compound  system  method  remark  on-site force constant of Se along the softest direction [eV/Å²]  on-site IFC of Se (intermediate axis) [eV/Å²]  on-site spring constant k_max of selenium in the direction of greatest stiffness [eV/Å²]
diamond cubic silicon  substitutional Se impurity (Se_Si), uncharged  hybrid DFT (HSE06)  rough, as its electronic state depends on the k-points; the force constants are rough  6.4  6.4  7.9